Calculated properties

NH2/Ru(0001) with 1.9 acac nm⁻² preadsorbed, 1.59 nm² cell, acac: acetylacetonate
functional: rev-vdW-DF2
remark: this method missed its lab check on clean surfaces; the clean surface's cell may differ in width
change in adsorption energy from the clean surface (positive if weaker): 0.02 eV

HCO adsorbed on (CH3)3CN-precovered Mo(110) with 1.7 (CH3)3CN per nm², slab cell with a surface area of 1.75 nm²
functional: optB88-vdW//rev-vdW-DF2
remark: the same calculation in rev-vdW-DF2 missed its lab check on clean surfaces; the clean surface's cell may differ in width
change in adsorption energy from the clean surface (positive if weaker): -0.08 eV

adsorbed NH3 on Rh(111) (cyclopentadienyl precoverage 1.3 nm⁻²), slab cell with a surface area of 1.57 nm²
functional: RPBE//rev-vdW-DF2
remark: the same calculation in rev-vdW-DF2 missed its lab check on clean surfaces; the clean surface's cell may differ in width
change in adsorption energy from the clean surface (positive if weaker): 0.17 eV

Al(C2H5)3 adsorbed on Al-terminated θ-CuAl2(001) precovered with 2.2 acac per nm², 1.83 nm² cell, acac: acetylacetonate
functional: RPBE//rev-vdW-DF2
remark: the same calculation in rev-vdW-DF2 missed its lab check on clean surfaces; the surface itself rearranges; the layer rearranges into a higher form than its reference, and a lower one may exist; the layer has a lower arrangement that the search missed; the clean surface's cell may differ in width; it binds differently on the clean surface
change in adsorption energy from the clean surface (positive if weaker): 1.16 eV

AlI3 adsorbed on Al/Ir-terminated IrAl(110) precovered with 7.8 Cl per nm², 1.02 nm² cell
functional: r2SCAN+rVV10//rev-vdW-DF2
remark: the same calculation in rev-vdW-DF2 missed its lab check on clean surfaces; the layer rearranges into a higher form than its reference, and a lower one may exist; it may split as it lands; it binds differently on the clean surface
change in adsorption energy from the clean surface (positive if weaker): 2.65 eV

Al(CH3CH(CH2)CH3)3 adsorbed on Al/Ni-terminated NiAl(110) precovered with 3.0 (Cp) per nm², slab cell with a surface area of 1.64 nm²
functional: rev-vdW-DF2
remark: this method missed its lab check on clean surfaces; it may split as it lands; an adsorbed state may be short-lived; it binds differently on the clean surface
change in adsorption energy from the clean surface (positive if weaker): 0.18 eV

Ir(CH2CHCH2)3 adsorbed on Ir(111) precovered with 3.7 CH3C per nm², 1.61 nm² cell
functional: r2SCAN+rVV10//rev-vdW-DF2
remark: the same calculation in rev-vdW-DF2 missed its lab check on clean surfaces; it binds differently on the clean surface
change in adsorption energy from the clean surface (positive if weaker): 0.69 eV

SiH3CH3 adsorbed on Si-terminated IrSi(011) (axes b < a < c) precovered with 3.2 (Cp) per nm², slab cell with a surface area of 1.57 nm²
functional: optB88-vdW//rev-vdW-DF2
remark: the same calculation in rev-vdW-DF2 missed its lab check on clean surfaces; it may split as it lands; the clean surface's cell may differ in width
change in adsorption energy from the clean surface (positive if weaker): -0.01 eV

N(ads) on CoSi2(111) (Si termination, SiCl precoverage 5.4 nm⁻²), slab cell with a surface area of 1.12 nm²
functional: RPBE//rev-vdW-DF2
remark: the same calculation in rev-vdW-DF2 missed its lab check on clean surfaces; the surface itself rearranges
change in adsorption energy from the clean surface (positive if weaker): 0.25 eV

N2 adsorbed on the SiCl-precovered (9.4 nm⁻²), Co/Si-terminated CoSi(100) surface, slab cell with a surface area of 1.17 nm²
functional: rev-vdW-DF2
remark: this method missed its lab check on clean surfaces; it binds differently on the clean surface
change in adsorption energy from the clean surface (positive if weaker): 0.90 eV

Ni(iPr-amd)2 adsorbed on Ni/Si-terminated NiSi(111) precovered with 2.6 Si per nm², 1.54 nm² cell, iPr-amd: N,N'-diisopropylacetamidinate
functional: rev-vdW-DF2
remark: this method missed its lab check on clean surfaces; the surface itself rearranges; the layer rearranges into a higher form than its reference, and a lower one may exist; it binds differently on the clean surface
change in adsorption energy from the clean surface (positive if weaker): 0.18 eV

atomic H adsorbed on Ru/Si-terminated CsCl-type RuSi(110) precovered with 1.2 dmbd per nm², 1.7 nm² cell, dmbd: 2,3-dimethylbutadiene
functional: r2SCAN+rVV10//rev-vdW-DF2
remark: the same calculation in rev-vdW-DF2 missed its lab check on clean surfaces; the clean surface's cell may differ in width
change in adsorption energy from the clean surface (positive if weaker): -0.10 eV

H2 adsorbed on the Al/Sc-terminated (111) surface of Al3Sc precovered with Al at 13.8 nm⁻², slab cell with a surface area of 1.16 nm²
functional: r2SCAN+rVV10//rev-vdW-DF2
remark: the same calculation in rev-vdW-DF2 missed its lab check on clean surfaces; it binds differently on the clean surface
change in adsorption energy from the clean surface (positive if weaker): 0.26 eV

C6H6(ads) on TiSi2(111) (C54 phase, Si termination) with a precoverage of 18.4 Si/nm², slab cell with a surface area of 1.36 nm²
functional: r2SCAN+rVV10//rev-vdW-DF2
remark: the same calculation in rev-vdW-DF2 missed its lab check on clean surfaces; the surface itself rearranges; the layer rearranges into a lower form than its reference; an adsorbed state may be short-lived; the layer is metastable; it binds differently on the clean surface
change in adsorption energy from the clean surface (positive if weaker): -0.32 eV